Si(100)-(2×1), with one H on each dimer atom, band of the antisymmetric C-H stretch of CH3 bonded to O (mixed with the symmetric C-H stretch of CH3 bonded to C; 2 modes per cell) at the reacting site after the step Si-H* + Hf(MeCp)2Me(OMe) → Si-Hf(MeCp)2(OMe)* + CH4, 1.2 nm² cell by r²SCAN+rVV10 (remark: not checked against measurements; the product may have lower forms) → IR intensity per cell from the dynamic dipole normal to the surface 9.1 km/mol
(101̄0) surface of AlN with one NH₂ group bonded to each outermost aluminum and one hydrogen atom to each outermost nitrogen, band of the torsion of NH2 bonded to Al (mixed with the wag of NH2 bonded to Al; rock of NH2 bonded to Al; one mode per cell) at the reacting site before the step N-H* + MoO2Cl2 → N-MoO2Cl* + HCl, supercell cross-section 0.9 nm² by rev-vdW-DF2 (remark: not checked against measurements; less sure, as it couples to atoms that were held) → IR intensity per cell from the dynamic dipole normal to the surface 21 km/mol
(101) surface of α-cristobalite SiO₂ with 4.9 Q³ silanols/nm², band of the bend of OH bonded to Si (mixed with the Si-O stretch of OH bonded to Si; motion of the slab's own bonds; the higher in wavenumber of 2 such; one mode per cell) at the reacting site before the step O-MoCl4* + H2O → O-MoCl3(OH)* + HCl (earlier: MoCl5 binds at O-H and loses Cl as HCl), supercell cross-section 1.6 nm² by rev-vdW-DF2 (remark: not checked against measurements) → IR intensity per cell from the dynamic dipole normal to the surface 4.4 km/mol
(2×1) Ge(001) with H termination everywhere else, band of the rock of BH2 bonded to two Ge (mixed with the twist of BH2 bonded to two Ge; one mode per cell) at the reacting site after the step B2H6(g) → BH3* + BH3(g) (at the two atoms of one dimer (bare Ge and bare Ge)), supercell cross-section 2.6 nm² by GGA-PBEsol (remark: not checked against measurements; the product may have lower forms; rough, from few k-points) → infrared intensity per cell, sum of the two in-plane polarizations 290 km/mol